Simulation summary

Crystal & Symmetry & Case & Method & Result \\
\hline
Br₆CsLiRbRh & P3m1, no. 156 & - & WC & electron effective mass 1.13 m_e \\
CdHgSSe₃Zn₂ & Cm, no. 8 & biaxially strained by +0.75% in the (001) plane & r²SCAN & lowest optical phonon at the zone centre (negative if imaginary) 26.13 cm⁻¹ \\
Ba₄Cu₂PSb₃ & Cm, no. 8 & - & mTASK & density of states within about 0.2 eV of the Fermi level 0.517 states/eV per atom \\
Ge₂Si₃Sn₃ & P3m1, no. 156 & - & PBEsol & formation energy 0.16 eV/atom \\
La₃N₃Zn & P4/mmm, no. 123 & - & r2SCAN+SOC & formation energy -1.23 eV/atom \\
Mo2CSi & P63/mmc & on the lattice of Ti2CSi & mBEEF & density of states within about 0.2 eV of the Fermi level 0.607 states/eV per atom \\
CuLi₂RbSe₂ & I4mm, no. 107 & - & PBEsol & elastic constant C44 -3.15 GPa; median energy of the optical transitions 5.259 eV \\
Ag₂GaZn & Cmmm, no. 65 & - & BEEF-vdW & calculated band gap 0.00 eV \\
F₆NiSn & R3̄, no. 148 & - & LDA+U & largest spin moment on one atom 1.844 μB \\
Ba4Au2AsP & P2/m & - & HISS & calculated band gap 1.20 eV \\
BePbS₂ & Pmc2₁, no. 26 & - & r²SCAN & lowest optical phonon at the zone centre (negative if imaginary) 40.23 cm⁻¹ \\
Ag₃Al₂GaLi₃Sc₃ & Imm2, no. 44 & biaxially strained by +1% in the (001) plane & PBEsol & energy relative to the unstrained cell 1.137 meV/atom; mean in-plane stress, positive in tension 1.102 GPa \\